Simulation summary

We ran HSE on a complex of a chlorine substitutional on carbon and a vanadium substitutional on silicon in 4H-silicon carbide (4H polytype, charge -1, spin 3/2, on the hexagonal site of C and the hexagonal site of Si, about Cs symmetry, nucleus: Cl with 2 Si at 2.19 to 2.20 Å and 1 V at 2.34 Å, part of the defect, 2.34 Å from the atom with the most spin) (remark: the sign means little, as η is near 1) and found that its CQ(³⁵Cl) is 20.5 MHz and its electric field gradient asymmetry parameter is 0.91. We ran r2SCAN on HSE06 geometries on a chlorine–scandium defect pair (ClO–ScZr) in baddeleyite (zirconium oxide) (charge -1, spin 1/2, on the O site with 3 Zr at a mean 2.09 Å, about C1 symmetry, nucleus: Cl with 1 Sc at 2.40 Å, 2 Zr at 2.44 to 2.56 Å and 3 O at 2.69 to 2.74 Å, part of the defect, 2.44 Å from the atom with the most spin) and found that its CQ(³⁵Cl) is 9.02 MHz and its local spin population from Voronoi analysis is 0.012 electrons.